With r²SCAN+rVV10, we obtain for amorphous Te55Se23Ge22 (remark: a learned potential made the glass; this method failed its lab check; its conductivities tend to be low) a κ_AF(100 K) of 0.117 W/(m K), a κ_AF(150 K) of 0.122 W/(m K), a κ_AF(200 K) of 0.123 W/(m K), a κ_AF(250 K) of 0.124 W/(m K), a κ_AF(400 K) of 0.125 W/(m K) and a κ_AF(500 K) of 0.125 W/(m K).

Calculations on Ir on Si's site in amorphous Si3N4 (mean over sites) with HSE06 (remark: this method failed its lab check in oxides; a learned potential made the glass) yield a (2-/3-) level relative to the valence band maximum of 3.27 eV, a (2-/3-) level's depth below the conduction band minimum of 0.94 eV, a (-/3-) level relative to the valence band maximum of 3.09 eV and a (-/3-) level's depth below the conduction band minimum of 1.12 eV.

With r²SCAN+rVV10, we obtain for amorphous Si0.37B0.35H0.28 (2.081 g/cm3) (remark: a learned potential made the glass; this method failed its lab check; its conductivities tend to be low) a k_AF (T = 300 K) of 0.525 W/(m K) and a thermal diffusivity α at room temperature of 0.272 mm²/s.

With r²SCAN+rVV10, we obtain for amorphous In0.74Ga0.26O1.5 (remark: a learned potential made the glass; this method failed its lab check; its conductivities tend to be low) a κ_AF(100 K) of 0.448 W/(m K), a κ_AF(150 K) of 0.588 W/(m K), a κ_AF(200 K) of 0.684 W/(m K), a κ_AF(250 K) of 0.749 W/(m K), a κ_AF(400 K) of 0.849 W/(m K) and a κ_AF(500 K) of 0.878 W/(m K).